Computed values

When ordered Mg₀.₅Cd₀.₅SnP₂ [#82] is calculated with PBEsol, the lattice constant a is 5.890 angstrom, the c-axis lattice parameter is 11.50 angstrom, the density ρ is 4.145 g/cm^3, the mean NN distance is 2.524 angstrom, the minimum first-shell distance around Cd is 2.557 angstrom and the longest Cd bond length in the first coordination shell is 2.557 angstrom.
When InAl3P4 [R3m] (+0.75% biaxial strain in the (10-10) plane) is calculated with PBE, the c-axis lattice parameter is 39.26 angstrom, the density ρ is 2.966 g/cm^3, the mean NN distance is 2.409 angstrom, the minimum first-shell distance around In is 2.508 angstrom, the longest In bond length in the first coordination shell is 2.586 angstrom and the ε⊥ (normal to the (101̄0) plane) is -0.494 %.